Compound; Symmetry; Case; Method; Remark; Surface energy [J/m²]
Hf2PdSi2; Immm; (100) surface, 7.6 Å film; r2SCAN+SOC; doubtful: it includes the strain energy of another functional's geometry; 2.3
In2Ni2Ca(0 1 0); C2/m; 8.0 Å thin film; r2SCAN+rVV10; -; 1.3
NbTa2CN2(11-20); P3m1; 7.4 Å thin film; PBEsol; -; 3.2
ZnNi8Si2(0 0 1); Immm; 10.6 Å thin film; MACE-MPA-0 (machine-learned potential); -; 2.2
In3NiCa3Ge2(10-10); P-62m; 12.6 Å thin film; r²SCAN; -; 1.0
Al5ZnCo4(1 1 0); P4/mmm; 8.0 Å thin film; r²SCAN; -; 2.0
CdPb3SeTe3(0 1 0); Amm2; 17.6 Å thin film; r²SCAN; -; 0.4
Pd2Y3(1 0 0); P4/mbm; 11.5 Å thin film; MS-PBEl; doubtful: it includes the strain energy of another functional's geometry; 1.2
BaInTeO6; P312; (11-20) surface, 5.5 Å film; HSE06; doubtful: it includes the strain energy of another functional's geometry; 0.8
Ir2Fe(0 0 1); C2/m; 12.1 Å thin film; PBEsol; not the ground state; 3.2
BaCuBSe3; C2/m; (100) surface, 5.1 Å film; SevenNet-l3i5 (machine-learned potential); -; 0.3
ordered IrIn0.2Al0.8(1 1 0); P4/mmm; 8.4 Å thin film; HSE06; doubtful: it includes the strain energy of another functional's geometry; 2.2